Computed values

## CaScCu₂Ga₂ (112̄0) surface (P3̄m1), 4.3 Å film
vdW-DF results
work function: 3.39 eV

## Ti5V7 (P-3m1), (10-10) surface, 12.9 Å film
PBEsol results
work function: 4.15 eV